Compound; Space group; Case; Theory; Electronic DOS in a window of about ±0.4 eV centered on the Fermi energy [states/eV per atom]; Spin polarization around the Fermi energy [%]; Total spin moment per cell [μ_B]; Maximum atom-resolved spin moment [μ_B]
calcium ruthenium oxide Ca2Ru3O8; C2/m; neutral Ca vacancy defect (Vac_Ca), 26-atom simulation cell; GGA-PBEsol; 0.596; -10.94; 1.887; 0.586